ordered CdSe₀.₅S₀.₅ in Cm, #8
functional: DFT (PBE)
remark: doubtful: it includes the strain energy of another functional's geometry
enthalpy of mixing ΔH_mix from the P63mc end members CdSe and CdS: 6.451 meV/atom